First-principles data

TiSi (Cmmm), -3.6% uniaxial strain parallel to [001] by GGA-PBE → density of states within about 0.2 eV of the Fermi level 0.636 states/eV per atom, mean Fermi velocity 4.190 10⁵ m/s, uniaxial stress, positive in tension -5.853 GPa
Ca2NbSnO6 (Pmm2) by GGA-PBE → density of states within about 0.2 eV of the Fermi level 0.240 states/eV per atom